{"formula": "orthorhombic CaHfO₃", "sg": "#62", "xc": "r2SCAN meta-GGA", "enthalpy of formation [eV per atom]": -3.7, "experiment": "formation enthalpy -433 kcal/mol, or -3.755 eV/atom (298 K)"}
{"formula": "hexagonal erbium rhodium germanide Er₂Rh₁₂Ge₇", "sg": "#174", "xc": "r2SCAN meta-GGA", "bulk modulus B_0 [GPa]": 187}
{"formula": "triclinic tin tungsten oxide Sn₃WO₆", "sg": "#1", "xc": "DD-r2SCANH with spin-orbit coupling", "calculated bandgap [eV]": 2.2}
{"formula": "rhombohedral Fe-Co-Ga compound Fe₃Co₄Ga", "sg": "#166", "xc": "phonons alone in PBEsol, with the spins held in order, at 300 K", "phonon contribution to the electrical resistivity at 300 K [μΩ cm]": 3.97, "electron mean free path due to electron-phonon scattering at 300 K [nm]": 35.2}
{"formula": "tetragonal Sc₂SeS", "sg": "#123", "xc": "r2SCAN meta-GGA", "enthalpy of formation [eV per atom]": -1.9}
{"formula": "triclinic lutetium vanadium oxide Lu₂V₂O₇", "sg": "#2", "case": "temperature: 300", "xc": "r2SCAN+U", "remark": "without scattering by spins", "lattice thermal conductivity along the most conductive direction at 300 K (BTE, r2SCAN+U) [W/m·K]": 7.07, "orientation-averaged κ_ph at 300 K with all elements monoisotopic (Boltzmann transport, r2SCAN with a Hubbard U correction) [W/m·K]": 6.37, "κ_ph,a (300 K, r2SCAN+U BTE) [W/m·K]": 6.27, "lattice contribution to the thermal conductivity along b at 300 K (Peierls–Boltzmann equation, r2SCAN with a Hubbard U correction) [W/m·K]": 6.23, "c-axis lattice thermal conductivity at 300 K from the Boltzmann transport equation with r2SCAN+U [W/m·K]": 6.11}
{"formula": "trigonal cobalt aluminum germanide Co₂Al₂Ge", "sg": "#164", "xc": "r2SCAN meta-GGA", "mass density [g/cm3]": 6.15, "E_compound − E_competing phases [meV per atom]": 123, "cohesion energy [eV per atom]": 4.40, "density of states at the Fermi energy [per eV per atom]": 0.59}
{"formula": "MgCdZn2Te4", "sg": "I-42m", "xc": "Boltzmann equation in r2SCAN", "fractional contribution of intermode tunnelling to κ_ph at T = 300 K from the phonon Boltzmann equation in r2SCAN [%]": 1.00, "ratio of maximum to minimum directional lattice thermal conductivity at 300 K from the Boltzmann transport equation with the r2SCAN functional": 1.07, "lattice contribution to the thermal conductivity along the least conducting axis at 300 K, calculated by solving the BTE with the r²SCAN functional [W/m·K]": 6.18, "average phonon linewidth-to-frequency ratio at 300 K from the Boltzmann transport equation with r2SCAN [%]": 1.10, "κ_l,avg (300 K, phonon BTE, r2SCAN) [W/m·K]": 6.48}
{"formula": "Cu2Te", "sg": "C2/m", "xc": "r2SCAN+rVV10", "mean atomic volume [Å³/atom]": 19}
{"formula": "delafossite LaCuO₂", "xc": "r2SCAN+rVV10", "net magnetic moment μ [μ_B/atom]": 0.0}
{"formula": "orthorhombic thorium tungsten silicide ThWSi₂", "sg": "#62", "xc": "r2SCAN meta-GGA", "mass density [g/cm3]": 10.30, "E_compound − E_competing phases [meV per atom]": 2, "cohesion energy [eV per atom]": 6.30, "density of states at the Fermi energy [per eV per atom]": 0.47}
{"formula": "TiSi2-type TiGe₂", "xc": "DFT (PBEsol)", "bulk modulus B_0 [GPa]": 126}